Simulation summary

crystal	symmetry	case	theory	remark	result	expt.
bismuthinite (Bi2S3)	Pnma	-	r2SCAN+rVV10	-	ρ 6.37 g/cc; cohesive energy (E_coh) 3.30 eV per atom	density 6.643 g/cm³ (bismuthinite, native mineral, specific gravity), cohesive energy 1393.7 kJ/mol (298.15 K, enthalpy of atomisation at 298 K)
CrAsO4	I41md	-	r2SCAN+U	-	maximum local magnetic moment 2.36 μB; energy of the lowest non-ferromagnetic order relative to the ferromagnetic state -13.4 meV per magnetic atom	-
Sc3CoPd4SbTe3	R3m	-	r²SCAN	the magnetic order is undecided	maximum local magnetic moment 1.86 μB; Js 0.09 T; abs((N_↑ − N_↓)/(N_↑ + N_↓)) at EF 20 %; energy of the lowest non-ferromagnetic order relative to the ferromagnetic state 0.0 meV per magnetic atom	-
zinc cobalt oxide (ZnCoO2)	P3m1	-	r2SCAN+U	-	E(lowest collinear) − E(spin spiral) 2.2 meV per magnetic atom; spin-spiral period 5 Å; deviation from collinearity of the nearest mutually rotated spins in the spin spiral 75 °; spin-spiral twist rate q 740 ° per nm	-
magnesium beryllium hydride (MgBe2H6)	P21/c	-	r²SCAN	-	ρ 0.91 g/cc; energy relative to competing phases 45 meV/atom; cohesive energy (E_coh) 2.70 eV per atom	-
TiSiOF6	P1	-	r2SCAN+rVV10	-	ρ 3.00 g/cc; energy relative to competing phases 15 meV/atom; cohesive energy (E_coh) 5.47 eV per atom	-
strontium ruthenium oxide (Sr7Ru2O12)	R32	-	r²SCAN	-	enthalpy of formation -2.52 eV per atom	-
strontium lanthanum arsenide (SrLa3As3)	R3c	spin-paired calculation	r²SCAN	-	volume 28.6 A^3/atom	-
CrFeAl2	Fm-3m	-	r²SCAN	-	magnetic moment 0.82 μB per atom	-
potassium titanium telluride (K2Ti5Te8)	P2/m	-	r²SCAN	-	ρ 5.20 g/cc; cohesive energy (E_coh) 3.79 eV per atom; electronic density of states at the Fermi level N(EF) 0.342 per eV per atom	-
ordered LuFe2Ge0.5Si0.5C	Amm2	-	r²SCAN	-	magnetic moment 0.00 μB per atom	-
zirconium aluminum germanide (Zr6AlGe)	P4/mbm	-	r²SCAN	-	enthalpy of formation -0.36 eV per atom	-
TiFeAl2	I4/mmm	-	r²SCAN	-	enthalpy of formation -0.23 eV per atom	-
Ca3MoO5	P21/c	-	r²SCAN	the magnetic order is undecided	magnetic moment 0.22 μB per atom	-
silver scandium indium telluride (Ag2ScInTe4)	I-4	-	r2SCANh	-	calculated Eg 1.88 eV	-
FeCo4Ga3 intermetallic	P4/mmm	-	r²SCAN	-	volume 11.6 A^3/atom	-
barium niobium oxide (BaNb5O8)	P4/m	-	r²SCAN	-	enthalpy of formation -2.72 eV per atom	-
hafnium silicide (Hf7Si)	P21/m	-	r²SCAN	-	enthalpy of formation -0.22 eV per atom	-
copper ruthenium tungsten oxide (Cu2RuWO6)	P-1	-	r²SCAN	-	magnetic moment 0.10 μB per atom	-
Mn3Pd intermetallic	P4/mmm	-	r²SCAN	-	maximum local magnetic moment 3.96 μB; Js 0.00 T; abs((N_↑ − N_↓)/(N_↑ + N_↓)) at EF 0.00 %; energy of the lowest non-ferromagnetic order relative to the ferromagnetic state -230 meV per magnetic atom	-
SrCaFe3RuSi4 (001) surface	P4/nmm	spin-paired calculation	PBEsol	-	surface energy 1.21 J/m^2	-
calcium nickel phosphide (CaNi2P4)	Fddd	-	r²SCAN	-	magnetic moment 0.00 μB per atom	-
SmFe4Al8 intermetallic	P1	double counting: fixed, kelvin: 600	PBEsol+DMFT at 600 K with a fixed double counting, paramagnetic	4f levels left out; 4f moments left out	Eg (DMFT, paramagnetic) 0.0 eV; DMFT local moment m_loc on long timescales 2.00 μB; instantaneous on-site magnetic moment m_inst (DMFT) 2.46 μB	-
Pd7In intermetallic	Fm-3m	-	r²SCAN	-	magnetic moment 0.00 μB per atom	-